| Compound | Case | Functional | Remark | Vertical level above valence band of In0.5Ga0.5As (charge +1 to 0) [eV] | Relaxation energy after the vertical transition (charge +1 to 0) [eV] | Mass-weighted displacement ΔQ between the charge states (+1/0) [amu^½ Å] |
|---|---|---|---|---|---|---|
| Ga on As's site near the interface of pseudomorphic In0.5Ga0.5As on InP(001) | 1.0 Å into the In0.5Ga0.5As from interface 1, at a site bonded to 1 Ga + 3 In | HSE06 | one site in one model; one charge is only metastable; not converged with the cell's size; this method missed its lab check | 0.14 | 0.23 | 4.1 |
| gallium on the arsenic site near the Al₂O₃/In₀.₅Ga₀.₅As(110) interface | IF 1, upper (110) In₀.₅Ga₀.₅As face against Al₂O₃, depth 5.1 Å in In₀.₅Ga₀.₅As, NN: 2 Ga, 2 In | HSE06 | one site in one model; one charge is only metastable; this method missed its lab check; includes rebonding | 0.23 | 0.33 | 9.8 |